tetragonal ZrAl$_{3}$ (I4/mmm), Mg atom occupying a Zr lattice site, Al3Zr-type structure | PBEsol (remark: not checked against measurements) | relative formation energy of Mg (most stable site = 0) under extreme Al-rich conditions, at which a native defect forms at no energy cost: 0.00 eV | relative formation energy of Mg (most stable site = 0) under extreme Zr-rich conditions, at which a native defect forms at no energy cost: 2.46 eV | ΔE$_{f}$ relative to the most stable Mg site (midpoint chemical potentials): 0.72 eV
2-atom Au nanocluster on the CH$_{3}$-capped Si(111) surface, one CH$_{3}$ per top Si atom, best structure from the search, no reaction with the substrate | HSE06+D3(BJ)//r2SCAN+rVV10 (remark: the same calculation in r2SCAN+rVV10 missed its lab check; may include a change of the surface itself) | cluster binding energy per atom vs. separated adatoms on the surface (positive = bound): 1.14 eV | single-atom removal energy, referenced to an isolated adatom on the surface: 2.28 eV | E$_{b}$ = (E$_{slab}$ + n E$_{atom}$ − E$_{cluster}$/slab)/n: 1.45 eV
low-cristobalite SiO$_{2}$ (101) facet terminated by single silanols at 4.9/nm², surface O atom (bonded to Si, and to Sn of the adsorbate; level with the adsorbate-free surface's top heavy atom) beside reacted Sn(iPr)(NMe2)3 (turned into C9H27N3Sn (with H2 from the slab, on O)), coverage 0.61 × 10¹⁴ cm⁻² | HSE06 ΔSCF on r2SCAN+rVV10 geometries (remark: its lab check passed, but had no case like this; other products may be lower) | E$_{B}$(O 1s) (adsorbate-free surface E$_{vac}$ = 0, calibrated to one experimental line): 536.27 eV | O 1s CLS relative to the substrate component: -1.68 eV
Al(N(CH3)2)3 adsorbed on Al-terminated θ-CuAl2(001) | detailed balance with unit sticking on rev-vdW-DF2 (remark: this method missed its lab check on binding energies) | log10 of the rate constant for desorption in s⁻¹ at 200 °C: -8.6 | log10 of the rate constant for desorption in s⁻¹ at 300 °C: -3.8 | log10 of the rate constant for desorption in s⁻¹ at 400 °C: -0.4
gas-phase dissociation MoCp2F2 → MoCpF2 + Cp | PBE0-D3(BJ)//ωB97X-D3(BJ) (remark: not checked against measurements; a ground state's spin is unsure) | BDE(0 K): 2.39 eV
reaction Ru(CH2CHCHCH2)(CO)3(g) + 11/2 O2(g) → Ru(s) + 4 CO2(g) + 3 CO(g) + 3 H2O(g) | ωB97M-V with measured sublimation enthalpies (remark: this method missed its lab check) | reaction enthalpy at 298 K: -23.15 eV
baddeleyite (ZrO$_{2}$), Rh atom occupying a Zr lattice site, spin-polarized, total moment 1 μB at charge state 0 and 0 μB at charge state -1 | r²SCAN (remark: such barriers missed their lab check, and real ones can be far lower) | classical electron-capture energy barrier from the crossing of the configuration-coordinate curves, initial charge 0: 1.37 eV | electron capture barrier from Marcus theory (initial charge state 0): 1.49 eV
4H-SiC (P63mc), vacancy of C next to a vacancy of C, on the quasi-cubic site of C and the quasi-cubic site of C, net spin 0 μB at charge 0 and 1 μB at charge -1 | HSE06 (remark: such barriers missed their lab check, and real ones can be far lower) | electron capture barrier from Marcus theory (initial charge state 0): 0.05 eV | Marcus barrier height for hole trapping at the defect with charge -1: 2.07 eV